DFT results

According to DFT (r2SCAN), Zr3HfS6Se2 [R-3m, rhombohedral] has an effective mass of electrons of 0.31 mₑ.